First-principles data

r2SCAN meta-GGA run on Bi2CN2O2 in No. 164, under biaxial strain of +2.4% in the (10-10) plane, other dimensions fixed finished: elastic strain energy = 12.18 meV atom⁻¹, average of the two in-plane principal stresses (tension taken as positive) = 5.311 GPa